[SevenNet-l3i5 (machine-learned potential)] Zn5PtY2 in P21/m, Ni_{Zn} (9-fold site), 1/20 substitution: substitution energy E_sub = -0.1 eV